Computed values

wurtzite aluminium nitride, S-vacancy pair (S_N–V_Al), charge -1, spin 1/2, about C1 symmetry, nucleus: N with 4 Al at 1.88 to 1.90 Å, 2.89 Å from the atom with the most spin, the higher in isotropic coupling's size of 2 such by r2SCAN on HSE06 geometries (remark: in a test radical the isotropic part was over 25% off the all-electron value) → isotropic ¹⁴N hyperfine coupling a 5.11 MHz, axial ¹⁴N hyperfine coupling b (A∥ = a + 2b) 2.48 MHz